DFT results

antiparallel bilayer of GaSe-type AlS on GaS in AbbA BaaB stacking, registry given bottom first, anions in caps, strained to a shared lattice constant a by optB86b-vdW (remark: not checked against measurements) → interlayer spacing between the facing atomic planes 3.174 Å, electrostatic potential step (vacuum above minus below) 17.3 mV, interlayer shear mode of rigid layers 17.9 cm-1, interlayer breathing mode of rigid layers 36.7 cm-1
bilayer GaS (parallel, AbbA BccB stacking), biaxial strain of +2%, stacking sequence read from the bottom up, capital letters denote anions by optB86b-vdW (remark: not checked against measurements) → interlayer spacing between the facing atomic planes 3.095 Å, electrostatic potential step (vacuum above minus below) -10.3 mV, interlayer shear mode of rigid layers 16.9 cm-1, interlayer breathing mode of rigid layers 30.6 cm-1, mean electrostatic potential at the upper layer's atoms minus the lower's -10.5 mV
bilayer of GaSe-type GaInSe2 (Se-Ga-In-Se from the bottom) in AbbA BccB stacking, bottom-up stacking notation, uppercase anions by rev-vdW-DF2 (remark: not checked against measurements; sensitive to the choice of valence shells) → interlayer spacing between the facing atomic planes 3.095 Å
a bilayer of GaSe-type In2SeTe (Te-In-In-Se from the bottom) on GaSe-type In2SeTe (Se-In-In-Te from the bottom) in AbbA BaaB stacking, sites lettered from the bottom, anions in capitals by DFT-LDA (remark: not checked against measurements) → interlayer spacing between the facing atomic planes 3.172 Å, interlayer shear mode of rigid layers 13.3 cm-1, interlayer breathing mode of rigid layers 24.3 cm-1
AbC AbC-stacked SnSSe/ZrS₂ heterobilayer with SnSSe on top, ordered Se-Sn-S from the bottom, registry given bottom first, anions in caps, strained to a shared lattice constant a by optB86b-vdW (remark: not checked against measurements; sensitive to the choice of valence shells) → interlayer spacing between the facing atomic planes 3.007 Å
a bilayer of HfSSe (Se-Hf-S from the bottom) on HfSSe (S-Hf-Se from the bottom) in AbC AcB stacking, sites lettered from the bottom, anions in capitals by DFT-LDA (remark: not checked against measurements) → interlayer spacing between the facing atomic planes 2.974 Å, electrostatic potential step (vacuum above minus below) 116.5 mV, interlayer shear mode of rigid layers 13.7 cm-1, interlayer breathing mode of rigid layers 30.9 cm-1, mean electrostatic potential at the upper layer's atoms minus the lower's 96.0 mV
a bilayer of HfSSe (Se-Hf-S from the bottom) on HfSe2 in AbC AbC stacking, sites lettered from the bottom, anions in capitals, strained to a common lattice by rev-vdW-DF2 (remark: not checked against measurements; sensitive to the choice of valence shells) → interlayer spacing between the facing atomic planes 3.018 Å
bilayer of WSiGeN4 (N-Ge-N-W-N-Si-N from the bottom) on WSi2N4 in AbBcBbA BaAcAaB stacking, registry given bottom first, anions in caps, strained to a shared lattice constant a by rev-vdW-DF2 (remark: not checked against measurements) → interlayer spacing between the facing atomic planes 2.858 Å, electrostatic potential step (vacuum above minus below) 612.5 mV, interlayer shear mode of rigid layers 19.1 cm-1, interlayer breathing mode of rigid layers 27.6 cm-1